Compound & Space group & Case & Theory & Remark & Result & experiment \\
\hline
rhombohedral Ga₈PAs₃Sb₄ & R3m & - & DFT-PBEsol & - & volume 25.2 Å³ per atom & - \\
A15 Mo₃Sn & - & - & DFT-r2SCAN & - & density of states within about 0.2 eV of the Fermi level 0.566 states/eV per atom & - \\
monoclinic Mg₂Ge₂PBi₃ & C2 & +4.5% shear strain between [001] and [010] & DFT-HSE06 & - & computed band gap 0.18 eV & - \\
AgF2 & P21/c & -0.5% biaxial strain in the (001) plane & DFT-PBEsol & - & lattice constant a 3.606 Å; lattice constant b 5.081 Å; lattice constant c 5.860 Å; density 5.402 g/cm³; mean distance to the nearest neighbour 2.074 Å; shortest distance from Ag to its first shell of neighbours 2.074 Å & unstrained AgF2 (Pbca): density 5.942 g/cm³ (293 K) \\
orthorhombic YZn & Cmcm & on the lattice of YAl & DFT-HSE06 & doubtful: it relaxed to a cell whose proportions differ from the given one's by over 8%; without LO-TO splitting & highest zone-center phonon 167 cm⁻¹ & - \\
BaCaAg2Te2F2 & P4mm & at 3 GPa & DFT-PBEsol & - & volume 20.9 Å³ per atom & - \\
Cd2Zn2SeTe3 & P3m1 & - & PET-OMat-S (machine-learned potential) & - & shear modulus (Hill average) 15.72 GPa; Young's modulus (Hill average) 41.57 GPa; elastic constant C11 57.71 GPa; elastic constant C12 29.68 GPa; elastic constant C13 25.15 GPa; elastic constant C33 77.46 GPa & - \\
tetragonal Ti₅Ru₃ & P4/mmm & - & vdW-DF3-opt1 & - & volume 14.7 Å³ per atom & - \\
tetragonal ScNbO₄ & I4₁/a & - & DFT-HSE06 & - & volume 10.9 Å³ per atom & - \\
HfTi2SiC4 & P3m1 & - & DFT-PBEsol & - & formation energy -0.16 eV per atom & - \\
trigonal Li₆NCl₃ & P3̄m1 & - & DFT-r2SCAN & - & hole mass (harmonic mean over directions) 1.233 m_e & - \\
CaPb3Ga4O10 & P1 & - & DFT-r2SCAN & - & lowest optical phonon at the zone centre (negative if imaginary) 43.14 cm⁻¹ & - \\
BaPt3Ag2 & P6/mmm & - & TM & - & volume 19.8 Å³ per atom & - \\
rhombohedral GaAlB₃N₅ & R3m & -0.75% biaxial strain in the (0001) plane & MS0 & - & energy relative to the unstrained cell 2.278 meV/atom; mean in-plane stress, positive in tension -5.038 GPa & - \\
hexagonal YNiGa & P6₃/mmc & - & DFT-r2SCAN & - & formation energy -0.63 eV per atom & - \\
TiRuIrPt & Pmmm & - & BEEF-vdW & - & density of states within about 0.2 eV of the Fermi level 0.832 states/eV per atom; mean Fermi velocity 4.196 10⁵ m/s & - \\